Simulation summary

Crystal	Functional	Remark	Result
K0.5Ag0.5Nb0.75Sb0.25O3/PbTiO3 on SrTiO3(001)	a dielectric-dependent hybrid with spin–orbit coupling	-	hole barrier from K0.5Ag0.5Nb0.75Sb0.25O3 into PbTiO3 -0.829 eV; calculated band gap Eg of K0.5Ag0.5Nb0.75Sb0.25O3 2.857 eV; calculated band gap Eg of PbTiO3 2.410 eV
K0.5Ag0.5Ta0.5Sb0.5O3/YInO3 heterojunction (substrate: YInO3(001))	a dielectric-dependent hybrid with spin–orbit coupling	-	hole barrier from K0.5Ag0.5Ta0.5Sb0.5O3 into YInO3 -0.152 eV; calculated band gap Eg of K0.5Ag0.5Ta0.5Sb0.5O3 4.516 eV; calculated band gap Eg of YInO3 4.797 eV
PbSnO3/BiScO3 heterojunction (substrate: PbSnO3(001))	a dielectric-dependent hybrid with spin–orbit coupling	-	hole barrier from PbSnO3 into BiScO3 -0.112 eV; calculated band gap Eg of PbSnO3 3.003 eV; calculated band gap Eg of BiScO3 3.450 eV
β-Al1.25In0.25Ga0.5O3/β-(Al0.125Ga0.875)2O3 heterojunction (substrate: β-Al1.25In0.25Ga0.5O3(001))	a dielectric-dependent hybrid with spin–orbit coupling	this method failed a lab check: barrier for holes	hole barrier from β-Al1.25In0.25Ga0.5O3 into β-(Al0.125Ga0.875)2O3 -0.182 eV
CdSe0.75Te0.25/AlSb on CdSe0.75Te0.25(110)	HSE06 with spin–orbit coupling	-	hole barrier from CdSe0.75Te0.25 into AlSb -0.887 eV; calculated band gap Eg of CdSe0.75Te0.25 1.184 eV; calculated band gap Eg of AlSb 1.505 eV
Al0.8125Ga0.1875As0.3125P0.6875/Hg0.25Zn0.25Cd0.5S on Ge(110)	HSE06 with spin–orbit coupling	-	hole barrier from Al0.8125Ga0.1875As0.3125P0.6875 into Hg0.25Zn0.25Cd0.5S 0.605 eV; calculated band gap Eg of Al0.8125Ga0.1875As0.3125P0.6875 1.985 eV; calculated band gap Eg of Hg0.25Zn0.25Cd0.5S 1.788 eV
SrSnO3/BaZr0.75Ge0.25O3 heterojunction (substrate: La0.5Bi0.5Ga0.5Lu0.5O3(001))	a dielectric-dependent hybrid with spin–orbit coupling	-	hole barrier from SrSnO3 into BaZr0.75Ge0.25O3 -0.279 eV; calculated band gap Eg of SrSnO3 4.358 eV; calculated band gap Eg of BaZr0.75Ge0.25O3 5.535 eV
PbHf0.75Sn0.25O3/Sr0.5Ca0.5HfO3 heterojunction (substrate: Sr0.5Ca0.5HfO3(001))	a dielectric-dependent hybrid with spin–orbit coupling	-	hole barrier from PbHf0.75Sn0.25O3 into Sr0.5Ca0.5HfO3 1.051 eV; calculated band gap Eg of PbHf0.75Sn0.25O3 3.102 eV; calculated band gap Eg of Sr0.5Ca0.5HfO3 6.492 eV
In0.125Al0.75Ga0.125N/GaN heterojunction (substrate: GaN(0001))	HSE06 with spin–orbit coupling	this method failed a lab check: barrier for holes	hole barrier from In0.125Al0.75Ga0.125N into GaN -0.368 eV
Na0.5Ag0.5NbO3/LaGa0.5In0.5O3 heterojunction (substrate: KTa0.25Nb0.75O3(001))	a dielectric-dependent hybrid with spin–orbit coupling	-	hole barrier from Na0.5Ag0.5NbO3 into LaGa0.5In0.5O3 0.629 eV; calculated band gap Eg of Na0.5Ag0.5NbO3 2.604 eV; calculated band gap Eg of LaGa0.5In0.5O3 5.365 eV
In0.0625Ga0.9375N/Al0.4375Ga0.5625N on GaN(0001)	HSE06 with spin–orbit coupling	this method failed a lab check: barrier for holes	hole barrier from In0.0625Ga0.9375N into Al0.4375Ga0.5625N 0.372 eV
BaZrO3/SrZr0.75Sn0.25O3 heterojunction (substrate: SrZr0.75Sn0.25O3(001))	a dielectric-dependent hybrid with spin–orbit coupling	-	hole barrier from BaZrO3 into SrZr0.75Sn0.25O3 0.160 eV; calculated band gap Eg of BaZrO3 5.297 eV; calculated band gap Eg of SrZr0.75Sn0.25O3 6.239 eV